| formula | case | theory | remark | segregation energy at the most stable site, relative to a substitutional site in bulk CoSi (negative = favorable segregation) [eV] |
|---|---|---|---|---|
| P in place of Co at the CoSi(001) (B20)/TaN(0001) (WC-type, Ta-terminated) coincidence interface | one solute atom per 1.54 nm², matched at 8:21 surface cells, rotated by 0°, TaN strained by -0.5% and -1.5% | DFT-r2SCAN | not checked against measurements; an idealized interface, with no sites tried inside the TaN; r2SCAN probably overstates its magnetism; a lower, rearranged form isn't counted; the host has moments that may be an artifact; the interface was relaxed in a higher electronic state; the solute relaxes over 1 Å off that site | -2.91 |